Computed values

Within r²SCAN with a full core hole, an O atom (neighbours Ga at 1.80 Å (which has 4 O), Zn at 1.91 Å (4 O), Zn at 1.92 Å (5 O); 3.78 Å from the defect) at an O vacancy (charge 0; the missing O was bonded to 2 Ga and 1 Zn; nearest metals Ga at 1.0 Å, Ga at 2.0 Å, Zn at 2.4 Å, Zn at 3.1 Å and Zn at 3.6 Å) in non-crystalline In–Ga–Zn oxide with [In]:[Ga]:[Zn] = 1:3:6 (remark: such values missed their lab check; a learned potential made the glass) is found to have a ΔE<sub>onset</sub> (O K-edge XAS, relative to the same atom without the defect) of -0.09 eV and an O K-edge absorption centroid shift relative to the same atom without the defect of 0.01 eV.
Within LAK with a full core hole on r²SCAN geometries, an O atom (of a hydroxyl; neighbours In at 2.08 Å (which has 5 O), In at 2.10 Å (5 O); H at 0.997 Å; 1.0 Å from the defect) at interstitial H (charge +1; as a hydroxyl; nearest metals Zn at 2.5 Å, In at 2.6 Å, In at 2.7 Å, In at 3.1 Å and Zn at 3.1 Å) in amorphous indium zinc oxide with an atomic In:Zn ratio of 2:1 (remark: such values missed their lab check; a learned potential made the glass; includes a lasting rearrangement of the glass) is found to have a ΔE<sub>onset</sub> (O K-edge XAS, relative to the same atom without the defect) of 1.27 eV and an O K-edge absorption centroid shift relative to the same atom without the defect of 0.92 eV.
An O atom (of a hydroxyl; neighbours Ga at 1.90 Å (which has 4 O), Ga at 2.05 Å (5 O); H at 0.984 Å; 0.98 Å from the defect) at interstitial H (charge +1; as a hydroxyl; nearest metals Ga at 2.4 Å, Ga at 2.4 Å, Ga at 2.8 Å, Zn at 3.0 Å and Ga at 3.1 Å) in non-crystalline In–Ga–Zn oxide with [In]:[Ga]:[Zn] = 1:4:1 was studied in r²SCAN with half a core hole (remark: such values missed their lab check; a learned potential made the glass), where its ΔE<sub>onset</sub> (O K-edge XAS, relative to the same atom without the defect) equals 1.69 eV and its O K-edge absorption centroid shift relative to the same atom without the defect equals 0.88 eV.
An O atom (neighbours Ga at 1.99 Å (which has 4 O), In at 2.16 Å (5 O), In at 2.20 Å (5 O), In at 2.28 Å (4 O); 3.99 Å from the defect) at an O vacancy (charge 0; the missing O was bonded to 3 In; nearest metals In at 1.7 Å, In at 2.0 Å, In at 2.2 Å, In at 3.2 Å and In at 3.3 Å) in amorphous indium gallium oxide with an atomic In:Ga ratio of 2:1 was studied in r²SCAN with half a core hole (remark: such values missed their lab check; a learned potential made the glass), where its ΔE<sub>onset</sub> (O K-edge XAS, relative to the same atom without the defect) equals 0.45 eV and its O K-edge absorption centroid shift relative to the same atom without the defect equals 0.05 eV.